With rev-vdW-DF2, we obtain for Ir(cyclo[CH2CH2CHCHCH2CHCHCH])(MeCp) adsorbed on Ir(100) (remark: an adsorbate's ring lies on the surface, and has nearly left its metal; close to its periodic image, so may depend on the cell's size) a net Bader charge of the adsorbate of -0.29 e, an adsorbate-induced work function change, one adsorbate per 1.86 nm² of -1.36 eV and a maximum harmonic vibrational wavenumber of the adsorbate of 3039 1/cm.

Calculations on a free-standing (101̄1) film of 6 cation layers cut from hexagonal (P-3m1) La₂O₃ (3.9 × 3.9 × 6.1 Å cell setting, 2×1 lateral supercell, uptake of 5 H₂O per 55 Å² of each surface) with r2SCAN+rVV10 (remark: not checked against measurements) yield a percentage change from bulk in the separation of cation layers 1 and 2 (labelled from the surface inwards, mean of upper and lower faces) of 5.5 %, a percentage change from bulk in the separation of cation layers 2 and 3 (labelled from the surface inwards, mean of upper and lower faces) of -1.2 % and a percentage change from bulk in the separation of cation layers 3 and 4 (labelled from the surface inwards, mean of upper and lower faces) of 1.1 %.

With PBEsol ΔSCF on r2SCAN+rVV10 geometries, we obtain for an As atom (in AsH; bonded to H, and to N and Si of the surface) of reacted AsH3 (split into AsH (on N and Si), H (on Si) and H (on N)) on beta-Si₃N₄ (0001) (clean surface) (adsorbate coverage of 0.67 per nm²) (remark: not checked against measurements; the surface is metastable, as it has a lower form; other products may be lower) an EB(As 3d5/2) − EB(As 3d5/2 of As bonded to 3 H in gas-phase AsH₃) of -1.19 eV.

With r2SCAN on HSE06 geometries, we obtain for Ge on Zr's site next to Ge on Zr's site in monoclinic ZrO2 (P21/c) (charge +1, spin 1/2, about Ci symmetry, nucleus: Zr with 7 O at 2.04 to 2.29 Å, 4.81 Å from the atom with the most spin, mean of 2 alike) a CQ(⁹¹Zr) of 32.6 MHz and a net spin within the atom's Voronoi cell of 0.000 electrons.